First-principles data

Calculations on GeSi (0.6 µm, 1e15 cm⁻³ doping) with VASP (mBJ) yield a voltage at breakdown of 19.6 V, an electron drift velocity at the breakdown field of 0.788 10⁷ cm/s and a field at which the hole ionization coefficient β equals 10⁴ cm⁻¹ of 0.316 MV/cm.
With VASP (mBJ), we obtain for 1.15 µm of AlGaAsP, doped to 1e15 cm⁻³ a voltage at breakdown of 62.2 V, an electron ionization threshold Eth of 3.33 eV and an electron drift velocity at the breakdown field of 0.588 10⁷ cm/s.